Simulation summary

| crystal | theory | stable defect charge q (E$_{F}$ = midgap) [e] |
|---|---|---|
| WSe$_{2}$ (2H, freestanding monolayer, 4% biaxial tension) with O in place of one Se atom | rev-vdW-DF2 | 0.00 |